DFT results

Within BEEF-vdW, a palladium dopant on an iron site (Pd_{Fe}) in R-phase BiFeO3 (1 in 6) is found to have a computed occupied-unoccupied gap of 0.000 eV.
La3NiCu3 (No. 12) was studied in HSE06 hybrid DFT, where its computed energy gap equals 0.00 eV.
A neutral vacant mercury site (Va_{Hg}) (site 1 of 2) in HgZn2Te3 (No. 8) (36-atom cell) was studied in DFT-LDA (remark: doubtful), where its total magnetic moment per cell equals 0.153 μ_B and its highest spin magnetic moment among all atomic sites equals 0.021 μ_B.
Within HSE06 hybrid DFT, neutral antisite gallium on the sulfur sublattice (Ga_{S}) in BaCu2GaS4 (No. 121) (32-atom cell) is found to have a density of states within about 0.4 eV of the Fermi energy of 0.230 states/eV per atom.
Within DFT (PBEsol), CoAu5(101) (No. 123) (11.1 Å film) is found to have an E_surf of 1.29 J/m^2.
Within optB86b-vdW, Cu3Au-type Ni3Sn is found to have a density of states within about 0.4 eV of the Fermi energy of 0.849 states/eV per atom.
Within HSE12, InAl2BAs4(11-20) (No. 160) (5.9 Å film) is found to have an ionisation energy of 5.07 eV.
Within PET-OMat-S (machine-learned potential), FeCo3Pd2(10-10) (No. 164) (4.5 Å film) is found to have an E_surf of 1.77 J/m^2.
Within DFT-LDA, the (110) surface of KAs2 (C2/m) (13.7 Å film) is found to have an ionisation energy of 4.01 eV.
Within AK13, Sr3CoPtO6 (No. 167) is found to have a highest spin magnetic moment among all atomic sites of 2.615 μ_B.
Within LDA (VWN), VSiTe (P4/nmm) is found to have a density of states within about 0.2 eV of the Fermi energy of 0.690 states/eV per atom.
Within DFT (PBEsol), the (11-20) surface of MgHgTe2 (P3m1) (6.9 Å film) is found to have an E_surf of 0.26 J/m^2.
Within DFT-LDA, MgSc5Ni4 (No. 123) is found to have a computed energy gap of 0.00 eV.
Within PET-MAD-S 1.6 (machine-learned potential), Zr2TaGe6 (No. 21) (remark: without LO-TO splitting) is found to have a maximum zone-center phonon frequency (no LO-TO splitting) of 254 cm⁻¹.
A slab model of the (001) surface of ScPdGa (about 8 Å thick, with Si for the outermost Ga) was studied in HSE06 hybrid DFT (remark: doubtful), where its workfunction equals 4.38 eV.
A nitrogen dopant on an oxygen site (N_{O}) in Cs2UO2Cl4 (No. 12) (12.5% N) was studied in DFT (PBEsol), where its unit-cell parameter a equals 11.87 Å, its length of lattice vector b equals 7.591 Å, its c lattice constant equals 5.820 Å, its d_avg (doped site to nearest atom) equals 1.792 Å and its relative change in volume per atom equals -0.126 %.
The (110) surface of MnP-type PdSi (Pnma) (8.7 Å film) was studied in r2SCAN meta-GGA, where its computed energy gap equals 0.00 eV. As measured, bulk PdSi (B31, Pnma) has a band gap of 0 eV (a metal, no gap).
Within HSE06 hybrid DFT, a gold dopant on a silver site (Au_{Ag}) in Ag3NO3Se (No. 161) (1 in 12) is found to have a computed max. energy gap near EF of 2.014 eV and a computed occupied-unoccupied gap of 2.014 eV.
Within HSE06 hybrid DFT, InGa3Al2P6(100) (No. 5) (17.6 Å film) is found to have an electron affinity χ of 4.13 eV.
Within PET-OMat-S (machine-learned potential), a neutral vacant potassium site (Va_{K}) (9-fold site) in K6CdTe4 (No. 186) (44-atom cell, from the pure elements) is found to have a defect formation energy of 1.75 eV.
Hg substituting for Zn in ZnSn2 (Fm-3m) (1 in 8) was studied in DFT-LDA, where its substitution energy equals 0.04 eV.
Within vdW-DF2, HfPtAl(10-10) (No. 189) (6.1 Å film) is found to have a workfunction of 4.31 eV.
A neutral I vacancy (next to 2 Zn) in CdZnI4 (P-4m2) (24-atom cell, from the pure elements) was studied in HSE06+D3(BJ) (remark: doubtful: it includes the strain energy of another functional's geometry), where its defect formation energy equals 3.81 eV.
Within DFT (PBEsol), a scandium dopant on an indium site (Sc_{In}) in rocksalt InAs (1 in 16) is found to have a density of states within about 0.4 eV of the Fermi energy of 0.526 states/eV per atom.
Within PET-MAD-S 1.6 (machine-learned potential), an aluminum dopant on a zinc site (Al_{Zn}) (next to 1 Ge and 4 Zn) in Sr2Zn5Ge3 (No. 35) (1 in 15) is found to have a substitution energy of 0.09 eV.
An indium dopant on a gold site (In_{Au}) in Y5Rh2Au (No. 69) (1 in 4) was studied in HSE06 hybrid DFT, where its density of states within about 0.4 eV of the Fermi energy equals 0.677 states/eV per atom.
The (110) surface of TiPt2Cu (P4/mmm) (4.6 Å film) was studied in r²SCAN+SOC, where its workfunction equals 4.75 eV.
Ag2GeSSe2(100) (No. 36) (18.2 Å film) was studied in DFT (PBEsol), where its ionisation energy equals 5.31 eV.
CrP(100) (No. 109) (10.5 Å film) was studied in DFT-LDA, where its density of states within about 0.2 eV of the Fermi energy equals 0.886 states/eV per atom, its electron spin polarization in an energy window around EF equals 11.98 % and its highest spin magnetic moment among all atomic sites equals 2.930 μ_B.
Within r2SCAN meta-GGA, Hf2Zr6AsP7 (No. 123) (far pair) is found to have a closest separation of the As atom pair of 5.297 Å.
Within DFT (PBEsol), a phosphorus dopant on an arsenic site (P_{As}) in BaPt2As2 (No. 139) (1 in 10) is found to have a substitution energy of -0.23 eV.
A two-dimensional crystal of AlPSe3 (No. 146) (2 layers) was studied in r²SCAN+D3(BJ), where its cleavage energy equals 0.34 J/m^2.